When monoclinic Ir5Rh3Fe2 (space group C2/m) is calculated with r²SCAN, the Fe 3d orbital occupancy per atom is 6.5, the centre of gravity of the occupied Fe 3d states with respect to the Fermi energy is -3.58 eV, the Rh 4d orbital occupancy per atom is 8.2, the centre of gravity of the occupied Rh 4d states with respect to the Fermi energy is -3.19 eV, the Ir 5d orbital occupancy per atom is 7.9 and the centre of gravity of the occupied Ir 5d states with respect to the Fermi energy is -3.64 eV.

We ran r²SCAN on Zn5Ga2 (space group I4/mmm) and found that its Zn 3d orbital occupancy per atom is 10, its centre of gravity of the occupied Zn 3d states with respect to the Fermi energy is -7.96 eV, its Ga 4s orbital occupancy per atom is 1.3, its centre of gravity of the occupied Ga 4s states with respect to the Fermi energy is -5.73 eV, its Ga 4p orbital occupancy per atom is 2.2 and its centre of gravity of the occupied Ga 4p states with respect to the Fermi energy is -4.53 eV.